First-principles data

HfTiSn3S5Se5 (P3m1), -2.25% biaxial strain in the (0001) plane
functional: PBE+D3(BJ)
lattice strain perpendicular to the (0001) planes: 1.468 %

GeLi2O6Te (No. 146), under biaxial strain of +2% in the (0001) plane
functional: DFT (PBE)
lattice strain perpendicular to the (0001) planes: -1.155 %

InBNSb (P3m1), +2.4% biaxial strain in the (0001) plane
functional: DFT (r2SCAN)
lattice strain perpendicular to the (0001) planes: -0.669 %

lithium hexafluoromanganate(IV) (No. 164), under biaxial strain of +1% in the (0001) plane
functional: DFT (PBEsol)
lattice strain perpendicular to the (0001) planes: -0.577 %

TiSiC2 (P63mc), -1.5% biaxial strain in the (0001) plane
functional: DFT (PBEsol)
lattice strain perpendicular to the (0001) planes: 0.840 %

2H-silicon carbide (No. 186), under biaxial strain of +0.75% in the (0001) plane
functional: DFT (r2SCAN)
lattice strain perpendicular to the (0001) planes: -0.126 %

IGZO (No. 160), under biaxial strain of +1% in the (0001) plane
functional: DFT (PBEsol)
lattice strain perpendicular to the (0001) planes: -0.976 %

Ge2SbScTe5 (No. 156), under biaxial strain of +3% in the (0001) plane
functional: rev-vdW-DF2
lattice strain perpendicular to the (0001) planes: -2.424 %

NaNbSe2 (No. 194), under biaxial strain of +1.2% in the (0001) plane
functional: DFT (PBEsol)
lattice strain perpendicular to the (0001) planes: -0.807 %

Pb2Pt3STe (No. 160), under biaxial strain of +0.75% in the (0001) plane
functional: DFT (PBE)
lattice strain perpendicular to the (0001) planes: -0.683 %

HgZn2SeTe2 (P3m1), -3.6% biaxial strain in the (0001) plane
functional: DFT (PBEsol)
lattice strain perpendicular to the (0001) planes: 2.692 %

Pt2S6Sn (No. 162), under biaxial strain of -2% in the (0001) plane
functional: PBE+D3(BJ)
lattice strain perpendicular to the (0001) planes: 2.792 %

FeLa2O6Ti (No. 148), under biaxial strain of +1% in the (0001) plane
functional: DFT (PBEsol)
lattice strain perpendicular to the (0001) planes: -1.009 %

P2S3Ti3 (No. 189), under biaxial strain of -0.5% in the (0001) plane
functional: DFT (PBE)
lattice strain perpendicular to the (0001) planes: 0.284 %

VN (P63/mmc), +1% biaxial strain in the (0001) plane
functional: DFT (PBE)
lattice strain perpendicular to the (0001) planes: -0.366 %

Co2MnPd2 (No. 160), under biaxial strain of +2.4% in the (0001) plane
functional: DFT (PBEsol)
lattice strain perpendicular to the (0001) planes: -1.686 %

GeSSe (No. 156), under biaxial strain of -2.4% in the (0001) plane
functional: PBE+D3(BJ)
lattice strain perpendicular to the (0001) planes: 2.268 %

ScAlN2 (R-3m), -1% biaxial strain in the (0001) plane
functional: DFT (LDA)
lattice strain perpendicular to the (0001) planes: 0.372 %

WMo3S8 (P-6m2), +1% biaxial strain in the (0001) plane
functional: PBE+D3(BJ)
lattice strain perpendicular to the (0001) planes: -0.332 %

Cl4Cs6O (No. 167), under biaxial strain of -2% in the (0001) plane
functional: DFT (PBE)
lattice strain perpendicular to the (0001) planes: 1.139 %

Cd4KP3 (No. 166), under biaxial strain of -1.5% in the (0001) plane
functional: DFT (PBEsol)
lattice strain perpendicular to the (0001) planes: 1.147 %

BrClK2 (No. 166), under biaxial strain of -0.5% in the (0001) plane
functional: DFT (r2SCAN)
lattice strain perpendicular to the (0001) planes: 0.537 %

C5PbSi4 (No. 160), under biaxial strain of -1.2% in the (0001) plane
functional: DFT (PBE)
lattice strain perpendicular to the (0001) planes: 0.308 %

magnesium aluminum oxide (No. 160), under biaxial strain of -0.5% in the (0001) plane
functional: DFT (PBE)
lattice strain perpendicular to the (0001) planes: 0.245 %